ZrFeIrGa in F-43m / r2SCAN meta-GGA / nearest-neighbour bond length d(Fe–Ga) 2.71 angstrom / nearest-neighbour bond length d(Zr–Ir) 2.71 angstrom
Sn4AsTeSe2 in P2/m / r²SCAN+rVV10 / width of the hyperbolic region 0.00 eV / mean interband ε″ (800–2500 nm) 15
CsPb2MoF8 in P-1 / r²SCAN+U / formation energy -2.7 eV atom⁻¹
Mg2FeTeO6 in P1 / r²SCAN+U / formation energy -2.1 eV atom⁻¹
Ba2Sb2O5 in P21/c / r2SCAN meta-GGA / B_0 49 GPa
Hf3NiCu2Al3 in P-62m / r2SCAN meta-GGA / 400–700 nm absorption cross section per volume of a sphere in water in the small-particle limit 14 μm²/μm³ / 700–1350 nm absorption cross section per volume of a sphere in water in the small-particle limit 5.0 μm²/μm³
Zn2Ga2Bi in I4/mmm / r2SCAN meta-GGA / theoretical electronic band gap E_g with SOC included 0.00 eV
Zr2FeRh in P4/mmm / r2SCAN meta-GGA / interband contribution to ε_2 at 0.5 eV 51 / interband contribution to ε_2 at 0.75 eV 38 / interband contribution to ε_2 at 1 eV 34 / interband contribution to ε_2 at 1.25 eV 32 / interband contribution to ε_2 at 1.5 eV 32 / interband contribution to ε_2 at 2 eV 22
Ag2MgSnSe4 in I-42m / r²SCAN+rVV10 / shear modulus μ 11.7 GPa / Young's modulus 32.7 GPa / Poisson's ratio σ 0.39 / crystallographic density D_x 5.19 g/cm^3 / bulk modulus −V(∂P/∂V) 51.7 GPa / universal anisotropy index (5G_V/G_R + K_V/K_R − 6) 1.2
CsTl2NbSe4 in I222 / r²SCAN+rVV10 / theoretical minimum direct band gap 0.51 eV / theoretical electronic band gap E_g with SOC included 0.00 eV
La3Pt2Si3 in Cmcm / r2SCAN meta-GGA / B_0 89 GPa
Er5Tl3 in I4/mcm / r2SCAN meta-GGA / avg. Bader charge (Er) 1.30 e / avg. Bader charge (Tl) -2.11 e